Calculated properties

LiRbHgTe (F-43m) by GGA-PBEsol -> electron effective mass m* 0.34 m_0
LiBaIrH6 (F-43m) by GGA-PBEsol -> electron effective mass m* 0.60 m_0
ordered Al0.75Ga0.25As0.25Sb0.75 (Pmm2) by GGA-PBEsol (remark: doubtful) -> electron effective mass m* 0.07 m_0
ordered K0.5Na0.5CuTe0.75Se0.25 (Cm) by GGA-PBEsol (remark: doubtful: the gap is so narrow that the bands may be inverted) -> electron effective mass m* 0.07 m_0
GeSi4C5 (P3m1) by r²SCAN -> electron effective mass m* 0.36 m_0
Rb4Au2HCl (P2/m) by GGA-PBEsol -> electron effective mass m* 0.52 m_0
ordered Rb0.25K0.75AgSe (I4mm) by GGA-PBEsol -> electron effective mass m* 0.11 m_0
ScYAl2N4 (P2/m) by HSE -> electron effective mass m* 0.35 m_0
Pb4CdSTe4 (R3m) by GGA-PBEsol -> electron effective mass m* 0.16 m_0
TlCdAsCl6 (P312) by GGA-PBEsol -> electron effective mass m* 1.48 m_0
AgLiHgSiTe4 (I-4) by mTASK (remark: doubtful) -> electron effective mass m* 0.20 m_0
AgKH2 (R3m) by r²SCAN -> electron effective mass m* 0.40 m_0
Sr2GaNbO6 (I4/m) by DFT-LDA (remark: doubtful) -> electron effective mass m* 1.42 m_0
ordered Na0.5Li0.5BeAs (P-3m1) by optB86b-vdW -> electron effective mass m* 0.38 m_0
ordered Cs0.25Rb0.75I2 (Cm) by optPBE-vdW (remark: doubtful) -> electron effective mass m* 0.44 m_0
Ga4Al2As3P3 (P3m1) by HISS (remark: doubtful) -> electron effective mass m* 0.50 m_0
CsYIn2Br6 (R3) by r²SCAN -> electron effective mass m* 2.44 m_0
AgSnGaF6 (P312) by GGA-PBEsol -> electron effective mass m* 0.57 m_0
SnPbTi2O6 (P4mm) by r²SCAN -> electron effective mass m* 1.10 m_0
CdYAsSe (R3m) by HISS+SOC -> electron effective mass m* 0.19 m_0
barium aluminum tantalate (Fm-3m) by HLE17 (remark: doubtful) -> electron effective mass m* 1.25 m_0
SrH2PbO2Cl2 (Cm) by HSE03 (remark: doubtful) -> electron effective mass m* 0.84 m_0
Y2TeH4 (R-3m) by r²SCAN (remark: doubtful) -> electron effective mass m* 0.61 m_0
ordered Cd0.2Mg0.2Zn0.6S0.2Te0.8 (Cm) by r²SCAN -> electron effective mass m* 0.14 m_0
Ca2Mg2AsSe2Cl (Imm2) by r2SCAN+rVV10 -> electron effective mass m* 0.25 m_0
GaAl5P5As (Cm) by WC (remark: doubtful) -> electron effective mass m* 0.32 m_0
Ba2Ag2O3 (C2/m) by GGA-PBEsol -> electron effective mass m* 0.68 m_0
Li2HgSnTeSe3 (Cm) by HSE -> electron effective mass m* 0.16 m_0
Bi3ScSe3Te3 (R3m) by optPBE-vdW -> electron effective mass m* 0.21 m_0
Mg2GeTe4 (I-42m) by GGA-PBEsol -> electron effective mass m* 0.56 m_0
AlB2PAs2 (Imm2) by mBJ -> electron effective mass m* 0.42 m_0
ordered Ge0.6Sn0.4Se0.8Te0.2 (R3m) by r²SCAN -> electron effective mass m* 0.28 m_0